Q: What does rev-vdW-DF2 give for an ordered monolayer of the alkyne C12H5F17 (R-C≡CH → RCC* + ½ H2, R = 1H,1H,2H,2H-perfluorodecyl) on bare (110)-oriented tantalum surface (packing density 3.26 molecules/nm², 1 per supercell) (remark: this kind of calculation missed its lab check)?
A: The adlayer thickness from the outermost atom of the uncoated surface to that of the adsorbates, disregarding hydrogen is 13.5 Å.